initially bare amorphous InGaZnO4, after adsorbing 1.7 HF per nm², 1.16 nm² cell by r²SCAN+rVV10 (remark: a rebuilt layer, which a real surface needn't reach; from a provisional projection; one patch of a glass that a learned potential made) -> mean ICOHP of the intact back bonds to Ga, In before the modification (surface O bonded to 1 H of the added atoms) -6.50 eV, mean ICOHP of the intact back bonds to Ga, In after the modification (surface O bonded to 1 H of the added atoms) -5.38 eV
SiI2 adsorbed on Si-terminated NbSi2(10-12) by rev-vdW-DF2 (remark: the surface itself rearranges; some starts fell apart, so it may be short-lived) -> shortest I-Nb distance (adsorbate I, surface Nb) 2.92 Å, minimum Si-Si bond length between adsorbate and surface 2.45 Å, shortest Si-Nb distance (adsorbate Si, surface Nb) 2.75 Å, d_max(I-Si) within the adsorbate 2.84 Å
LaCuSb2 in P4/nmm, r2SCAN structure by HSE06 + Boltzmann transport with a constant mean free path (remark: not checked against measurements; without dispersion, so weakly bound layers or chains may lie too far apart) -> transverse orbital magnetoresistance Δρ/ρ at Bλ = 100 T nm (averaged over three axes) 1.6 %, transverse orbital magnetoresistance Δρ/ρ at Bλ = 1000 T nm (averaged over three axes) 62 %, ordinary (orbital) longitudinal magnetoresistance averaged over three axes at a field–mean-free-path product of 100 T nm 1.0 %, ordinary (orbital) longitudinal magnetoresistance averaged over three axes at a field–mean-free-path product of 1000 T nm 23 %
BuSH adsorbed on hydroxylated monoclinic ZrO2(-111), with 4.5 bridging OH per nm², adsorbed as the whole molecule, 0.75 per square nanometre by RPBE-D3//r²SCAN+rVV10 (remark: not checked against measurements; at best metastable, as a reacted form is lower in r2SCAN+rVV10; a bond of the surface opens) -> E_ad (negative values indicate attraction to the surface) -1.05 eV
BCl3 adsorbed on Si(111), with one H on each top Si atom, coverage 0.87 per nm², intact by RPBE-D3//r²SCAN+rVV10 (remark: not checked against measurements) -> E_ad (negative values indicate attraction to the surface) -0.25 eV
hydroxylated β-Ga2O3(010) (5.8 terminal OH/nm², 5.8 bridging OH/nm²), band of the bend of OH bonded to Ga (mixed with the bend of OH bonded to two Ga; the 3rd highest in wavenumber of 4 such; one mode per cell), 1.4 nm² per periodic cell by rev-vdW-DF2 (remark: such values missed their lab check in r2SCAN+rVV10) -> harmonic wavenumber 868 cm-1
OH⁻ formation from Co(OH)2 by gas-phase DEA with loss of neutral Co(OH) by ωB97M-V//ωB97X-D3(BJ) (remark: not checked against measurements; spin-contaminated) -> thermochemical threshold E_th(0 K) 2.55 eV
SiH3(NMe2) adsorbed on TiN(111), with a full layer of O in the places of the next N, adsorbed as the whole molecule, 1.08 per square nanometre by rev-vdW-DF2 (remark: an idealized termination; a bond of the surface opens) -> shortest adsorbate–surface N–Ti distance 2.14 Å